Calculated properties

- NaAg2AlF6 in R-3, Pb_Na defect, sublattice concentration 1/4: hybrid DFT (HSE06) (remark: doubtful: it includes the strain energy of another functional's geometry) substitutional energy 4.0 eV
- Zr2Sn3S5Se5 in P1, Cl substituting for S (site 1 of 5), 1 in 10: r²SCAN+D3(BJ) substitutional energy -1.0 eV
- ordered InP0.5Sb0.5 in P-1, As_P defect (6-fold site), sublattice concentration 1/9: SevenNet-l3i5 (machine-learned potential) substitutional energy -0.1 eV
- Nb3S4 in P6_3/m, Pd_Nb defect, sublattice concentration 1/12: DFT (r2SCAN) substitutional energy 2.5 eV
- SbAuF6 in P-1, Cl_F defect (site 2 of 3), sublattice concentration 1/24: DFT (PBEsol) substitutional energy 1.1 eV
- RbICl in P-1, K substituting for Rb, 1 in 10: DFT (PBEsol) substitutional energy 0.1 eV
- Ba3SrNb2O9 in P-3m1, Na_Ba defect (12-fold site), sublattice concentration 1/9: DFT (PBEsol) (remark: doubtful: the cell's symmetry or starting geometry may have kept it from a lower structure) substitutional energy 5.0 eV
- NaBa4B3N6 in Im-3m, O_N defect, sublattice concentration 1/12: MACE-MPA-0 (machine-learned potential) substitutional energy -2.9 eV
- Cu2NiAsS4 in I-42m, Co_Cu defect, sublattice concentration 1/8: r²SCAN+rVV10 substitutional energy 0.3 eV
- magnesium selenate in Pnma, Au_Mg defect, sublattice concentration 1/8: r²SCAN+D3(BJ)-ATM substitutional energy 7.8 eV
- Sr4FeSbO8 in Cmmm, N_O defect (next to 1 Fe), sublattice concentration 1/16: DFT (PBEsol) (remark: not the ground state) substitutional energy 3.8 eV
- Sc2ZrN2 in R-3m, In_Sc defect, sublattice concentration 1/14: hybrid DFT (HSE06) substitutional energy 1.9 eV
- HfTiAl2 in P4/mmm, Zr substituting for Hf, 1 in 8: PET-OMat-S (machine-learned potential) substitutional energy -0.2 eV
- MoAl5 in P6_322, Nb_Al defect (site 2 of 3), sublattice concentration 1/40: N12 (remark: doubtful: it includes the strain energy of another functional's geometry) substitutional energy 0.7 eV
- Ga7P5Sb2 in Cm, Sn substituting for Ga (site 3 of 7), 1 in 21: r²SCAN+rVV10 substitutional energy 1.5 eV
- SrAg2Al3 in P6/mmm, Zn_Ag defect, sublattice concentration 1/12: r²SCAN+SOC (remark: doubtful: it includes the strain energy of another functional's geometry) substitutional energy 0.1 eV
- CdGePAs in C2, In_Ge defect, sublattice concentration 1/10: hybrid DFT (HSE06) substitutional energy 0.6 eV
- Ti5Sn3 in P6_3/mcm, Bi_Ti defect (8-fold site), sublattice concentration 1/20: PET-MAD-S 1.6 (machine-learned potential) substitutional energy 3.3 eV
- Ti5Si4 in P4_12_12, Hf_Ti defect (14-fold site), sublattice concentration 1/20: PET-MAD-S 1.6 (machine-learned potential) substitutional energy 0.5 eV
- Rb2BaSn2Se4 in C2/m, P_Se defect (6-fold site), sublattice concentration 1/12: WC (remark: doubtful: it includes the strain energy of another functional's geometry) substitutional energy 1.9 eV
- CuAu-type NbIr, Na_Nb defect, sublattice concentration 1/16: DFT (PBEsol) substitutional energy 3.1 eV
- silver carbonate in P-6, Si_C defect (site 1 of 3), sublattice concentration 1/6: DFT (PBEsol) substitutional energy -1.8 eV
- Mo3Cr in P4/mmm, W_Mo defect (14-fold site), sublattice concentration 1/24: DFT (PBEsol) substitutional energy 0.0 eV
- epsilon-titanium monoxide, Ta_Ti defect (6-fold site), sublattice concentration 1/18: SevenNet-l3i5 (machine-learned potential) substitutional energy 1.6 eV